Calculated properties

- ScGaAl2O6 (space group P-3m1), -1.5% uniaxial strain along [0001]: DFT-PBEsol E(ε) − E(0) 2.049 meV atom⁻¹, longitudinal stress in uniaxial tension (+) or compression (−) -4.120 GPa
- ScAgV2O7 (space group C2), -0.8% uniaxial strain along [100]: PET-OMat-S (machine-learned potential) E(ε) − E(0) 0.234 meV atom⁻¹, longitudinal stress in uniaxial tension (+) or compression (−) -0.651 GPa